{"formula": "Ni2AgCu2In", "sg": "P-6m2", "xc": "r2SCAN", "lattice parameter along the a axis [Å]": 4.289, "cell parameter along the c axis [Å]": 5.178, "density [g/cm^3]": 9.405, "mean nearest-neighbor separation [Å]": 2.509}
{"formula": "layered perovskite Ti2Ca3O7", "case": "(001) biaxial strain, ε = +1.5%", "xc": "r2SCAN", "longest O bond length in the first coordination shell [Å]": 1.991, "ε_⊥ (normal to the (001) plane) [%]": -1.427}
{"formula": "calcium hydride fluoride", "sg": "Pmmn, no. 59", "xc": "evGW0@PBEsol", "photon energy at which the absorption coefficient reaches 10 μm⁻¹ [eV]": 6.920, "reflectivity at 589 nm [%]": 5.045, "index of refraction at 589 nm": 1.579, "absorption index k at 589 nm": 0.000, "index of refraction at 193 nm": 1.904, "absorption index k at 193 nm": 0.022}
{"formula": "ScAgF4", "sg": "P4/mmm, no. 123", "xc": "PET-MAD-S 1.6+D3(BJ) (machine-learned potential)", "Hill shear modulus [GPa]": 45.62, "Hill-averaged Young's modulus [GPa]": 119.7, "stiffness matrix element C11 [GPa]": 179.6, "stiffness matrix element C12 [GPa]": 97.36, "stiffness matrix element C13 [GPa]": 57.69, "stiffness matrix element C33 [GPa]": 173.1}
{"formula": "InAl4N2As3", "sg": "R3m", "xc": "PBEsol", "formation energy per atom [eV per atom]": -0.4}
{"formula": "In2Ni3Co3", "sg": "R3m, no. 160", "xc": "r2SCAN", "density [g/cm^3]": 9.229, "mean nearest-neighbor separation [Å]": 2.542, "lattice parameter along the a axis [Å]": 4.190, "cell parameter along the c axis [Å]": 20.68, "average In-site bond length (8 nearest neighbors) [Å]": 2.573}
{"formula": "moganite (silica)", "case": "[010], [001] shear strain component = +1.5%", "xc": "BKS (force field)", "remark": "doubtful: this method may have relaxed the cell to another structure than the given one", "elastic strain energy [meV per atom]": 0.207, "shear stress τ [GPa]": 0.365}
{"formula": "Pb2SiC", "sg": "R3m, no. 160", "xc": "r2SCAN", "density of electronic states g(E) within roughly 0.2 eV on either side of the Fermi level [states/eV per atom]": 0.294}
{"formula": "C3H5N3O4", "sg": "Cc, no. 9", "case": "under an applied pressure of 3 GPa", "xc": "rVV10", "computed direct gap E_g,dir [eV]": 3.412}
{"formula": "Al5Rh4Nb", "sg": "P4/mmm, no. 123", "xc": "PET-OMAD-S (machine-learned potential)", "Hill shear modulus [GPa]": 92.97, "Hill-averaged Young's modulus [GPa]": 237.5, "stiffness matrix element C11 [GPa]": 294.4, "stiffness matrix element C12 [GPa]": 116.8, "stiffness matrix element C13 [GPa]": 131.2, "stiffness matrix element C33 [GPa]": 254.2}
{"formula": "Hg5Cu4Mn", "sg": "P4/mmm, no. 123", "case": "(001) biaxial strain, ε = -2.4%", "xc": "r²SCAN+SOC", "density of electronic states g(E) within roughly 0.2 eV on either side of the Fermi level [states/eV per atom]": 0.299, "highest spin moment of any atom [μB]": 4.125, "maximum on-site orbital magnetic moment (absolute value) [μB]": 0.010}
{"formula": "KGe6", "sg": "Cmcm", "xc": "PBEsol", "formation energy per atom [eV per atom]": -0.1}
{"formula": "Ni4Pd5", "sg": "Immm, no. 71", "xc": "MEAM (force field)", "remark": "without LO-TO splitting", "highest-frequency Γ mode without LO–TO splitting [cm⁻¹]": 228}
{"formula": "Sc4YN5", "sg": "I4/m", "xc": "MACE-MPA-0 (machine-learned potential)", "cell volume per atom [Å3/atom]": 12}
{"formula": "NiPt6Ru", "sg": "P4/mmm, no. 123", "xc": "r2SCAN", "density of electronic states g(E) within roughly 0.2 eV on either side of the Fermi level [states/eV per atom]": 1.078, "DOS spin polarization near E_F [%]": -4.43, "highest spin moment of any atom [μB]": 1.963}
{"formula": "MnCsF6", "sg": "R-3m, no. 166", "xc": "r2SCAN", "remark": "doubtful: the average over energy may be far from the value at the Fermi level itself, and can even change the other way", "density of electronic states g(E) within roughly 0.2 eV on either side of the Fermi level [states/eV per atom]": 0.778}